r2SCAN gives orthorhombic Ca2VN3 [Cmc21, no. 36] a gap slope with pressure of 20.0 meV/GPa, a calculated gap slope with log volume of -2.14 eV, a calculated least direct gap slope with log volume of -1.75 eV and a hydrostatic bulk modulus of 107 GPa.